Calculated properties

r2SCAN+SOC run on CdSn4Te5 (space group I4/mmm), (110) surface, 9.4 Å film (remark: doubtful: it includes the strain energy of another functional's geometry) finished: surface energy σ = 0.2 J/m2
HSEsol run on CsBr (cesium bromide), thin (10-10)-oriented layer, around 13 angstroms thick, outermost cesium swapped out for potassium finished: electron affinity = 1.2 eV
HSE run on Y6CSe3S2 (space group C2/m), (010) surface, 5.8 Å film finished: WF = 2.6 eV
PET-OMat-S (machine-learned potential) run on AuIn3Sr2 (space group Cm, #8) finished: average volume per atom = 29 Å3/atom
mBEEF run on VW3(110) surface (space group Fm-3m, #225), 8.8-Å-thick slab (remark: doubtful) finished: average DOS within approximately ±0.2 eV of the Fermi level = 0.660 states/eV per atom
HSE03 run on Ca2Nb3O8 (space group C2/m, #12), Ta_Nb defect (site 2 of 2), site fraction 1/6 (remark: doubtful: the average over energy may be far from the value at the Fermi level itself, and can even change the other way) finished: average DOS within approximately ±0.4 eV of the Fermi level = 0.033 states/eV per atom
r²SCAN run on L12 NbCo3 (space group Pm-3m) finished: average volume per atom = 12 Å3/atom
r²SCAN run on C2MnRuY (space group I-4m2, #119), V_Y^0 defect, periodic cell with 25 atoms (remark: doubtful: it relaxed to a cell whose proportions differ from the given one's by over 8%) finished: average DOS within approximately ±0.4 eV of the Fermi level = 0.354 states/eV per atom, spin polarization ratio near the Fermi energy = -35.42 %, total spin moment per cell = 11.87 Bohr magnetons, maximum local spin moment = 2.714 Bohr magnetons